Simulation summary

Al3Sc (Pm-3m), Ar on Sc's site
functional: DFT-r2SCAN
relaxation volume V_rel calculated with a supercell of 216 lattice sites: 12.2 Å³
shortest defect–Al distance: 2.92 Å
Bader charge of the Ar defect atom: -0.35 e

gas-phase dissociative ionization e⁻ + Si(iPr)F3 → SiF3 + iPr⁺ + 2 e⁻
functional: B2GP-PLYP-D3(BJ)//ωB97X-D3(BJ)
remark: not checked against measurements
minimum energy thermochemically required for the reaction at 0 K: 11.27 eV

dissociative electron attachment to gas-phase C₂H₂ yielding CH⁻ + CH, parent molecule: acetylene
functional: r2SCAN-D4//ωB97X-D3(BJ)
remark: not checked against measurements
minimum energy thermochemically required for the reaction at 0 K: 8.47 eV

interstitial H in amorphous In-Ga-Zn oxide (In:Ga:Zn = 3:1:1), mean over sites
functional: DD-PBE0
remark: a learned potential made the glass; leaves out levels buried in the valence band, so may be too shallow
filled Kohn-Sham level of H relative to the conduction band minimum, charge -1: -2.52 eV

reaction of Ge(OH)₃-NH₂ (a model cluster for the oxidized germanium nitride surface) with H₂O₂ in water that breaks the Ge–N bond without O–O cleavage, with 3 extra explicit water molecules and 1 M etchant, via an associative route
functional: r2SCAN-D4/SMD//B3LYP-D4
remark: this method missed its lab check; the change with temperature is unreliable
log10 of the Eyring rate constant per bond (s⁻¹) at 80 °C and 1 M etchant: 6.5

amorphous indium gallium zinc oxide with an atomic ratio of In:Ga:Zn = 2:1:1, O atom (bonded to 1 In, 1 Ga and 1 Zn; 2.43 Å from the defect) at interstitial H (charge -1; as a hydroxyl; nearest metals In at 2.6 Å, In at 2.7 Å, Zn at 2.8 Å, Ga at 2.8 Å and Zn at 3.2 Å)
functional: DFT-r2SCAN
remark: such values missed their lab check; a learned potential made the glass; it may ionize in a larger cell; metals trap two of the electrons, and in HSE06 such forms are almost never as stable as charge +1
electric quadrupole coupling constant C_Q of the O-17 nucleus: 5.20 MHz
EFG asymmetry parameter η: 0.68

indium zinc oxide (amorphous, 1 In per 3 Zn), O atom (bonded to 2 In and 2 Zn; 2.63 Å from the defect) at an O vacancy (charge +2; the missing O was bonded to 4 In; nearest metals In at 2.2 Å, In at 2.5 Å, In at 2.6 Å, In at 2.6 Å and Zn at 2.9 Å)
functional: LAK on r2SCAN geometries
remark: such values missed their lab check; a learned potential made the glass
electric quadrupole coupling constant C_Q of the O-17 nucleus: 3.68 MHz

second transition state in the aqueous oxidation of the Ge-H bond of Ge(SiH3)2F-H (a cluster model of SiGe) by peracetic acid, 3 further explicit waters, etchant at 1 mol/L, multistep oxidation; at this point: Ge-O forms, H-O forms, Ge-H breaks and O-O breaks
functional: B3LYP-D4/C-PCM
d(Ge–H) for the bond to the leaving group: 1.633 Å
magnitude of the imaginary vibrational frequency: 774 1/cm
forming Ge–O bond distance: 3.007 Å
attack angle relative to the bond to the leaving group: 6 deg

gaseous ZnCl(iPr-amd)⁻, doublet, anion of: chloro(N,N'-diisopropylacetamidinato)zinc
functional: ωB97X-D3(BJ)
Zn Hirshfeld charge: 0.07 e
Cl Hirshfeld charge: -0.51 e
Hirshfeld charge on the N,N'-diisopropylacetamidinato ligand: -0.56 e
Hirshfeld spin on Zn: 0.78
Hirshfeld spin on Cl: 0.07
Hirshfeld spin population on the N,N'-diisopropylacetamidinato ligand: 0.15

low-cristobalite SiO₂(101) (single-silanol coverage: 4.9 nm⁻²), band of the O-H stretch of hydrogen-bonded OH bonded to Si (one mode per cell) at the reacting site before the step Hf-O-H* + SiH3(NiPr2) → Hf-O-SiH3* + HNiPr2 (earlier: HfCl4 binds at O-H and loses Cl as HCl, then H2O replaces the grafted group's Cl with OH, releasing HCl (three times)), 1.6 nm² per periodic cell
functional: r2SCAN+rVV10
remark: such values missed their lab check in r2SCAN+rVV10
harmonic frequency: 3357 1/cm
vibrational wavenumber in the harmonic approximation with hydrogen exchanged for deuterium: 2453 1/cm

N₂H₄* dissociation to 2 NH₂* on Mo(110) pre-covered with 8.9 Cl atoms/nm², slab cell with a surface area of 1.12 nm²
functional: RPBE//rev-vdW-DF2
remark: not checked against measurements; the layer rearranges into a higher form than its reference, and a lower one may exist
ΔE_rxn (species adsorbed separately): -1.66 eV

niobium copper silicide (Nb₅Cu₄Si₄) (I4/m, No. 87), cell and coordinates from the r²SCAN meta-GGA
functional: r2SCAN + Boltzmann transport with a constant mean free path
remark: this method missed its lab check; the bands' parts of the mean Hall coefficient nearly cancel, so unequal scattering could change even its sign
low-field Hall coefficient R_0 for H ∥ a at T = 295 K: 1.61 ×10⁻¹⁰ m³/C
R_H (ordinary, B → 0, B ∥ c, T = 295 K, negative if electron-like): -6.69 ×10⁻¹⁰ m³/C
orientationally averaged weak-field ordinary Hall coefficient at 295 K: -1.15 ×10⁻¹⁰ m³/C

reaction Ir(cod)(Cp)* → Ir(cyclo[CCH2CH2CHCHCH2CH2CH])(Cp)* + H* on Ir(111), cod: 1,5-cyclooctadiene
functional: harmonic transition-state theory on RPBE//rev-vdW-DF2
remark: the reactant is unbound in this method, so this means little
log10(k_f/s⁻¹) at 200 °C: -2.0
log10(k_f/s⁻¹) at 300 °C: 0.5
log10(k_f/s⁻¹) at 400 °C: 2.2

reduced-density amorphous InGaZnO₄ (ρ = 4.75 g cm⁻³), H atom (neighbours In at 1.91 Å (which has 5 O), In at 2.04 Å (5 O); nearest O at 2.49 and 2.52 Å) at an O vacancy holding two H (charge 0; as two H on metals; the missing O was bonded to 2 In and 1 Ga; nearest metals Ga at 1.7 Å, In at 2.0 Å, In at 2.4 Å, Ga at 3.3 Å and Zn at 3.8 Å)
functional: DFT-r2SCAN
remark: such values missed their lab check, which had only other elements; a learned potential made the glass; the sign means little, as η is near 1
nuclear quadrupole coupling constant C_Q of ²H: 0.032 MHz
EFG asymmetry parameter η: 0.98

2H-aluminum nitride, Cᵢ, charge +4, C3v symmetry, local vibrational mode: the 2nd highest of 2, mostly of atoms other than the defect's C
functional: RPBE at r2SCAN's lattice
harmonic vibrational frequency: 934 1/cm

Ta on Ru's site in amorphous Ru37Ta37N26, mean over sites
functional: PBEsol on r2SCAN geometries
remark: not checked against measurements; a learned potential made the glass; some hops end in hardly any well; only 1 site gave a value; sites were chosen for an easy hop of the host's atom
vacancy exchange barrier with a neighboring Ru vacancy: 1.27 eV
E_a(vacancy hop) − E_a(Ru self-hop), from barrier difference minus vacancy binding: -0.67 eV